| compound | space group | case | functional | remark | substitutional energy [eV] |
|---|---|---|---|---|---|
| monoclinic ordered Sc0.625Al0.375N | P2/m | P_N (site 2 of 4), 1-in-16 replacement | r²SCAN | - | 4.7 |
| SrPt6Ga4 | P-6m2 | Pb substituting for Ga (9-fold site), 1 in 12 | GGA-PBEsol | - | 2.5 |
| hexagonal SrCuAs | P6_3/mmc | Pd_Cu, 1-in-8 replacement | HSE | doubtful: it includes the strain energy of another functional's geometry | -0.5 |
| trigonal Li2BaCaP2 | P-3m1 | Rb_Ba, 1-in-4 replacement | GGA-PBEsol | - | 2.2 |